individual tungsten atom adsorbed on Cu(100) with 1/4 ML of tungsten embedded in the first atomic layer; GGA-PBEsol (remark: not checked against measurements; a lower site may have been missed; the adatom is metastable, as it's lower once it enters or rearranges the surface; it may sink or react before it hops; the adatom is partly embedded, or the surface buckles under it; the added element's arrangement is assumed); exchange-mechanism migration barrier of the adatom at the surface 0.221 eV